Calculations on Zr2NpBa3O9 (space group P-3m1) with r2SCAN yield a heat of formation of -3.5 eV/atom.
With r2SCAN, we obtain for PdCoZr6 (space group I4/mmm) a heat of formation of -0.2 eV/atom.
Calculations on Pa2SrK2O7 (space group I4/mmm) with r2SCAN yield a heat of formation of -3.3 eV/atom.
Calculations on Ag4Ca5 (space group C2/m) with r2SCAN yield a heat of formation of -0.3 eV/atom.
With r2SCAN, we obtain for PaCuTlS3 (space group Cmcm) a heat of formation of -1.2 eV/atom.
With r2SCAN, we obtain for CuPdCoTi (space group P4mm) a heat of formation of -0.3 eV/atom.
With r2SCAN+U, we obtain for FeAg2SrF8 (space group P2/m) a heat of formation of -2.4 eV/atom.
With r2SCAN, we obtain for IrAuSn2 (space group P-3m1) a heat of formation of -0.2 eV/atom.
With r2SCAN+rVV10, we obtain for CsZnUTe3 (space group Cmcm) a heat of formation of -1.0 eV/atom.
With r2SCAN+U+rVV10, we obtain for PuMnTl2Cl8 (space group P2/m) a heat of formation of -1.6 eV/atom.
With r2SCAN+rVV10, we obtain for RhTlRbCl6 (space group P312) a heat of formation of -1.2 eV/atom.
Calculations on RhNi3 (space group I4/mmm) with r2SCAN yield a heat of formation of 0.0 eV/atom.